First-principles data

Task: estimate the PBEsol result for ZrAu6Al in P4/mmm (remark: without LO-TO splitting).
Answer: highest Γ-point phonon frequency 192 1/cm